DFT results

Crystal & Space group & Theory & Remark & mh* (harmonic average over directions) [mₑ] \\
\hline
Li₂PdF₃Cl & Amm2 & DFT (r2SCAN) & doubtful & 1.042 \\
Pb3GeS4 & Amm2 & DFT (r2SCAN) & doubtful & 0.401 \\